neptunium rhodium germanide (NpRh<sub>2</sub>Ge<sub>2</sub>) [I4/mmm, #139], (100) surface, film 6.1 angstroms in thickness by r2SCAN (remark: doubtful: the cell isn't fully relaxed) => electronic DOS in a window of about ±0.2 eV centered on the Fermi energy 0.979 states/eV per atom, spin polarization P close to the Fermi level 58.68 %, largest on-site spin moment 4.034 μB
PdAu<sub>8</sub> intermetallic [I4/mmm, #139] by r2SCAN => electronic DOS in a window of about ±0.2 eV centered on the Fermi energy 0.273 states/eV per atom
alpha-CTa<sub>2</sub> [P-3m1, #164] by rev-vdW-DF2 => electronic DOS in a window of about ±0.2 eV centered on the Fermi energy 0.238 states/eV per atom, average Fermi velocity 4.612 10⁵ m/s
iron gold antimonide (FeAuSb<sub>4</sub>) [P2<sub>1</sub>/c, #14], (010) surface, film 12.8 angstroms in thickness by HSE06 => electronic DOS in a window of about ±0.2 eV centered on the Fermi energy 0.316 states/eV per atom, spin polarization P close to the Fermi level 11.70 %, largest on-site spin moment 2.558 μB
WRhPt intermetallic [Imm2, #44], (100) surface, film 5.5 angstroms in thickness by HSE06 => electronic DOS in a window of about ±0.2 eV centered on the Fermi energy 0.345 states/eV per atom
TiMo2S6 [Cm] by rVV10 => electronic DOS in a window of about ±0.2 eV centered on the Fermi energy 0.433 states/eV per atom
platinum boride (Pt<sub>2</sub>B) [Pnnm, #58], (010) surface, film 11.2 angstroms in thickness by HSE06 (remark: doubtful) => electronic DOS in a window of about ±0.2 eV centered on the Fermi energy 0.306 states/eV per atom
yttrium platinum germanide (YPt<sub>4</sub>Ge), (001)-oriented slab, around 14 Å in thickness, indices relative to the ordered structure's axes by PBEsol => electronic DOS in a window of about ±0.2 eV centered on the Fermi energy 0.403 states/eV per atom
CaRhSn<sub>2</sub> intermetallic [Cmcm, #63], (001) surface, film 7.5 angstroms in thickness by r2SCAN (remark: doubtful) => electronic DOS in a window of about ±0.2 eV centered on the Fermi energy 0.476 states/eV per atom
ScZrRuCo intermetallic [F-43m, #216], (110) surface, film 11.2 angstroms in thickness by PBEsol => electronic DOS in a window of about ±0.2 eV centered on the Fermi energy 0.760 states/eV per atom
FeCoPt<sub>2</sub> intermetallic [I4/mmm, #139], (100) surface, film 9.4 angstroms in thickness by BEEF-vdW => electronic DOS in a window of about ±0.2 eV centered on the Fermi energy 0.886 states/eV per atom, spin polarization P close to the Fermi level -58.83 %, largest on-site spin moment 3.143 μB
Ta3Mo4 [R-3m], (0001) surface, 6.5 Å film by PBEsol => electronic DOS in a window of about ±0.2 eV centered on the Fermi energy 1.390 states/eV per atom
lanthanum ruthenium gallium carbide (La<sub>2</sub>Ru<sub>2</sub>Ga<sub>2</sub>C) [C2/m, #12] by r2SCAN => electronic DOS in a window of about ±0.2 eV centered on the Fermi energy 0.469 states/eV per atom
Y6BSe3S2 [C2/m], (010) surface, 11.7 Å film by MVS => electronic DOS in a window of about ±0.2 eV centered on the Fermi energy 0.437 states/eV per atom
Cr<sub>3</sub>Mn<sub>4</sub> intermetallic [I4/mmm, #139], (001) surface, film 9.7 angstroms in thickness by HSE06 => electronic DOS in a window of about ±0.2 eV centered on the Fermi energy 0.574 states/eV per atom
SrZn<sub>2</sub>Al<sub>5</sub> intermetallic [Immm, #71], (010) surface, film 18.3 angstroms in thickness by r2SCAN => electronic DOS in a window of about ±0.2 eV centered on the Fermi energy 0.332 states/eV per atom
Hf<sub>2</sub>Pd<sub>3</sub>In intermetallic [P-3m1, #164], (10-10) surface, film 12.0 angstroms in thickness by BEEF-vdW => electronic DOS in a window of about ±0.2 eV centered on the Fermi energy 0.702 states/eV per atom
Zr<sub>3</sub>GeO (110) [Cmcm, #63], film 10.1 angstroms in thickness by HSE06 => electronic DOS in a window of about ±0.2 eV centered on the Fermi energy 0.503 states/eV per atom
PuRu intermetallic [Pm-3m, #221], (110) surface, film 11.7 angstroms in thickness by PBEsol (remark: doubtful) => electronic DOS in a window of about ±0.2 eV centered on the Fermi energy 2.755 states/eV per atom, spin polarization P close to the Fermi level 75.21 %, largest on-site spin moment 5.101 μB
Mg<sub>2</sub>Zr<sub>2</sub>Ti intermetallic [I4/mmm, #139] by SCAN+rVV10 => electronic DOS in a window of about ±0.2 eV centered on the Fermi energy 0.618 states/eV per atom
Ta<sub>3</sub>WRu<sub>2</sub> intermetallic [P4/mmm, #123], (101) surface, film 12.0 angstroms in thickness by r2SCAN+SOC => electronic DOS in a window of about ±0.2 eV centered on the Fermi energy 0.719 states/eV per atom
MgMnRhPt intermetallic [F-43m, #216], (110) surface, film 4.3 angstroms in thickness by r2SCAN => electronic DOS in a window of about ±0.2 eV centered on the Fermi energy 0.651 states/eV per atom, spin polarization P close to the Fermi level 40.21 %, largest on-site spin moment 3.971 μB
CaMg5Ag2 [Immm] by rMS-RPBEl => electronic DOS in a window of about ±0.2 eV centered on the Fermi energy 0.478 states/eV per atom
Fe<sub>5</sub>Ni intermetallic, (010)-oriented slab, thickness ≈ 15 Å, indexed as {110} in the underlying cubic cell, Ru substituted for the outermost Fe by r2SCAN (remark: doubtful: the result may owe much to the strain of another method's geometry) => electronic DOS in a window of about ±0.2 eV centered on the Fermi energy 0.851 states/eV per atom, spin polarization P close to the Fermi level -38.83 %, largest on-site spin moment 2.701 μB
Sc<sub>2</sub>IrCo intermetallic [Fm-3m, #225], (110) surface, film 6.7 angstroms in thickness by r2SCAN => electronic DOS in a window of about ±0.2 eV centered on the Fermi energy 0.715 states/eV per atom, spin polarization P close to the Fermi level -33.73 %, largest on-site spin moment 1.535 μB
Sc<sub>4</sub>GaGeC<sub>2</sub> (11-20) [P-6m2, #187], film 8.2 angstroms in thickness by r2SCAN+SOC (remark: doubtful) => electronic DOS in a window of about ±0.2 eV centered on the Fermi energy 0.310 states/eV per atom
FeIr2Rh [I4/mmm], (100) surface, 5.7 Å film by HSE03 => electronic DOS in a window of about ±0.2 eV centered on the Fermi energy 0.840 states/eV per atom, spin polarization P close to the Fermi level 2.38 %, largest on-site spin moment 3.667 μB
V<sub>4</sub>WRu intermetallic [Cmmm, #65], (100) surface, film 10.5 angstroms in thickness by r2SCAN => electronic DOS in a window of about ±0.2 eV centered on the Fermi energy 0.825 states/eV per atom
hafnium tungsten nitride (HfWN) [P3m1, #156], (11-20) surface, film 7.8 angstroms in thickness by PBEsol => electronic DOS in a window of about ±0.2 eV centered on the Fermi energy 0.618 states/eV per atom
ScCr<sub>2</sub>Ga<sub>4</sub> intermetallic [I4/mmm, #139], (101) surface, film 11.8 angstroms in thickness by PBEsol (remark: doubtful) => electronic DOS in a window of about ±0.2 eV centered on the Fermi energy 0.585 states/eV per atom, largest on-site spin moment 1.010 μB
LaScSe2 [R-3m], (11-20) surface, 11.9 Å film by HSE06 => electronic DOS in a window of about ±0.2 eV centered on the Fermi energy 0.406 states/eV per atom
HfTaB4 [P6/mmm], (11-20) surface, 7.8 Å film by HSE06 => electronic DOS in a window of about ±0.2 eV centered on the Fermi energy 0.164 states/eV per atom